crystal	space group	case	theory	remark	result
bare Ru(0001)	-	N atom (bonded to 2 C and Hf) of intact adsorbed Hf(NEt2)4, coverage 0.63 per nm²	r2SCAN+rVV10	-	N-C bond distance 1.46 angstrom; N-Hf bond distance 2.13 angstrom; height z (z = 0 at the top heavy atom of the adsorbate-free surface) 4.7 angstrom
monoclinic hafnium oxide	No. 14	Sr replacing Hf complexed with an interstitial Li atom, spin state with total moment 0 μB for defect charge +1 and 1 μB for defect charge 0	HSE06	one charge is never the lowest (negative U); such energies were too low in their lab check	vertical emission energy for radiative electron capture at charge state +1 0.14 eV
polar o-HfO2 with 12.5% of the cations replaced by Sc and 3.12% of the O sites left vacant as compensation	-	(001) film, +2% biaxial strain, Hf28Sc4O62 SQS cell, homogeneous polarization switching via the tetragonal phase	HSE06 on r2SCAN+rVV10 geometries	the tetragonal structure is distorted	calculated bandgap energy (at the transition state) 5.5 eV
a-InGaZnO4	-	one Ne atom, at the minimum-energy site of one simulation cell, centre 2.39 Å from the closest atom of the guest-free glass, closest contact Ne···Zn = 2.47 Å	rev-vdW-DF2 on r2SCAN+rVV10 geometries	not checked against measurements; a learned potential made the glass	dissolution energy (referenced to the free gas, negative if favorable) 0.51 eV
short-circuited CoSi2/o-Hf0.5Zr0.5O2/CoSi2 heterostructure (polar Pca2_1 phase, Si-terminated electrodes, all layers (001)-oriented)	-	8 cation planes thick, ordered alloy, fluorite-type CoSi2 strained to fit the film, abrupt single-domain model, polarization counted from cubic fluorite, with 1/2 O added for each outermost cation at its top interface, at the bottom electrode	PBEsol on r2SCAN+rVV10 geometries	the same calculation in r2SCAN+rVV10 missed its lab check; the electrode is strained by up to 5.1%; includes any change in the interface's bonding	change in the interfacial barrier E_C − E_F on ferroelectric switching (P away from minus toward the electrode) -0.24 eV
OH adsorbed on N(CH3)2-precovered Mo(110) with 2.7 N(CH3)2 per nm²	-	A = 1.12 nm²	RPBE//rev-vdW-DF2	the same calculation in rev-vdW-DF2 missed its lab check on clean surfaces	ΔE_f [H2O(g)/H2(g) reference] -0.81 eV; coverage-induced change in adsorption energy from the clean surface (positive if weaker) 0.07 eV
wurtzite gallium nitride	-	Fe replacing Ga complexed with Li replacing Ga, lowest-energy configuration for each charge state	DD-r2SCAN	the spin is unsure; not checked against measurements	P_min (q = 0), lowest principal value of the elastic dipole tensor P_ij (P > 0 for expansion) 2.1 eV; second-largest principal component of the elastic dipole tensor for charge state 0 (positive if the defect expands the lattice) 3.9 eV; P_1 in the 0 charge state (elastic dipole principal values ordered P_1 ≥ P_2 ≥ P_3, positive for dilatation of the crystal) 6.3 eV
silicon (Si)	No. 227	ordered alloy with tellurium at a site fraction x = 1/16 on the silicon sublattice, neutral Si15Te supercell, space group R3m	PBEsol	a metastable form, as the cell has a lower one with no load	mean lattice parameter ⟨a⟩ (host-cell basis) 5.481 angstrom; mean angle between the b and c axes of the host cell 89.35 deg; mean cell angle β of the host's cell 89.35 deg; average angle γ of the host's unit cell 89.35 deg
3C-silicon carbide	-	vanadium replacing Si, 3C polytype, charge 0, spin 1/2, about D2d symmetry, nucleus: C with 4 Si at 1.89 Å, 3.61 Å from the atom with the most spin, mean of 8 alike	r2SCAN on HSE06 geometries	-	Voronoi spin population of the atom 0.000 electrons
breaking of the Ta-O bond in a cluster model of Ta2O5, TaO(OH)2-OTaO(OH)2, on reaction with OH⁻ in the aqueous phase	-	microsolvated by 6 additional H2O, c(etchant) = 1 mol/L, bond hydrolysis	ωB97M-V/C-PCM//B3LYP-D4	this method missed its lab check; the metal has fewer neighbors than in many solids, so may react far more easily than its film; the metal may hold too few waters; ωB97M-V's barriers on metals are below measured ones; forms with a further bridge, which can be much lower, were left out	Gibbs free energy barrier at 25 °C (largest rise from the reactants or any preceding minimum) 69.6 kJ/mol; lg(k/s⁻¹) per bond from Eyring theory at 25 °C and c(etchant) = 1 mol/L 0.6
elementary step *Al(CH3CH(CH2)CH3)F → *Al(CH3CH(CH2)CH3) + *F on the Al termination of NiAl(100)	-	-	r2SCAN+rVV10//rev-vdW-DF2	the same calculation in rev-vdW-DF2 missed its lab check	forward barrier E_a,fwd, referenced to the adsorbed reactant 0.50 eV
w-aluminum nitride	-	Be replacing Al complexed with Ge replacing Al, charge -1, spin 1/2, about Cs symmetry, nucleus: Al with 4 N at 1.89 to 1.91 Å, 2.94 Å from the atom with the most spin, mean of 2 alike, the lower in isotropic coupling's size of 2 such	HSE06	this charge is never the stable one; the isotropic part lacks core polarization	smallest-magnitude principal component of A(²⁷Al) -7.69 MHz; aluminum-27 A-tensor principal value ranked second by magnitude -8.46 MHz; ²⁷Al principal hyperfine constant A_ii (largest in magnitude) -8.82 MHz